Formula; Space group; Functional; Remark; net magnetization [μB/atom]
TlCuIn2S4; I-42m; GGA-PBEsol; -; 0.00
Ag12Cd6Sn4TaMoTe12Se12; C2; r2SCAN+rVV10; the magnetic order is undecided; 0.02
Ta8C6N3; P-31m; r²SCAN; -; 0.00
In2Ti2Nb2N3; R-3m; r²SCAN; -; 0.00
ScPaHf23Si7O64; P1; r²SCAN; -; 0.00
Cs2SrTa2O7; I4/mmm; r2SCAN+rVV10; -; 0.00
AuGe7V16O48; P1; r2SCAN+U; the magnetic order is undecided; 0.21
Lu2Zr11C12; R-3m; r²SCAN; -; 0.00
Sr3Cu2Mo4O16; P-1; r2SCAN+U; -; 0.00
HfZr2O6; Pbca; r²SCAN; -; 0.00
LaGaAs2; Pnma; HSE; -; 0.00
NaSi3BO8; P21; r2SCAN+rVV10; -; 0.00